DFT results

With HSE06 on r2SCAN+rVV10 geometries, we obtain for a coherent, periodic (110) multilayer of perovskite-phase SrTiO3 and SrZrO3 (period of 1 + 1 cation planes, relaxed to zero stress) (remark: not checked against measurements) an E − 0.5 E(perovskite SrTiO3) − 0.5 E(perovskite SrZrO3) of 83.8 meV per formula unit.